## AbA-BcB stacking configuration of an R-type MoSe2-on-WSe2 bilayer, sites lettered from the bottom, anions in capitals, strained to a common lattice, in an applied vertical field D/ε0, positive upward, atoms held fixed, steps are vacuum above minus below, without the applied field's own drop
rev-vdW-DF2 results
remark: not checked against measurements
potential jump in a 2 V/nm applied perpendicular field: 2176.5 mV

## an antiparallel bilayer of WS2 on MoS2 in AbA BaB stacking, sites lettered from the bottom, anions in capitals, strained to a common lattice, in an applied vertical field D/ε0, positive upward, atoms held fixed, steps are vacuum above minus below, without the applied field's own drop
r2SCAN+rVV10 results
remark: not checked against measurements
potential jump in a 2 V/nm applied perpendicular field: 2071.1 mV

## vdW bilayer of In2S3 with α-In2Se3-type layers stacked AcBbA BcCaB and their four-coordinate sides in contact, stacking read from the bottom up, capitals denote anions, perpendicular displacement field D/ε0, positive from bottom to top, ions clamped, steps taken as upper minus lower vacuum with the bare field's potential drop subtracted
r2SCAN+rVV10 results
remark: not checked against measurements
potential jump in a 2 V/nm applied perpendicular field: 3094.6 mV

## 3-layer stack of InSe in AbbA BccB AbbA stacking, stacking read from the bottom up, capitals denote anions, perpendicular displacement field D/ε0, positive from bottom to top, ions clamped, steps taken as upper minus lower vacuum with the bare field's potential drop subtracted
r2SCAN+rVV10 results
remark: not checked against measurements
potential jump in a 2 V/nm applied perpendicular field: 4324.5 mV